Calculated properties

| compound | case | theory | remark | result |
|---|---|---|---|---|
| SiH3 adsorbed at Ni/Si-terminated NiSi(111) with 1.9 nm⁻² of pre-adsorbed dmap | 1.54 nm² cell, dmap: 1-dimethylamino-2-propoxide | optB88-vdW//rev-vdW-DF2 | the same calculation in rev-vdW-DF2 missed its lab check on clean surfaces; the layer has a lower arrangement that the search missed; the clean surface's cell may differ in width | ΔΔE_ads vs. clean surface (positive = weaker binding) -0.02 eV |
| reaction Ru(dmbd)(CO)3* → Ru(CO)3* + dmbd* on Al-terminated RuAl(100) precovered with 1.9 CH3CH(CH2)CH3 per nm² | 1.61 nm² cell, dmbd: 2,3-dimethylbutadiene | RPBE//rev-vdW-DF2 | DFT didn't follow the whole path; the reactant is unbound in this method, so this means little | activation barrier relative to the adsorbed reactant 0.27 eV |
| Zr(NEtMe)4 adsorbed on a free monolayer of MoS2, with one top S in 16 missing | coverage 0.72 per nm², intact | r²SCAN+rVV10 | not checked against measurements; the gap nearly closes, so it's sensitive to the cell and method | adsorption energy E_ads (negative = exothermic) -0.97 eV |
| polar orthorhombic Hf0.5Zr0.5O2(111) thin film (space group Pca2_1) with platinum (111) top and bottom electrodes shorted together | 6 cation planes thick, ordered alloy, fcc Pt strained to fit the film, abrupt single-domain model, polarization counted from cubic fluorite, with La in place of all the outermost cations and 1/2 O removed for each outermost cation at its top interface, polarized away from the top interface | HSE06 band edges on the r²SCAN+rVV10 line-up | this method missed its lab check | electron barrier Φ_e at the interface with negative bound polarization charge 3.77 eV; electron barrier height for polarization directed toward the interface 2.76 eV; p-type SBH (polarization away from the interface) 1.87 eV; hole Schottky barrier height with polarization pointing toward the interface 2.89 eV |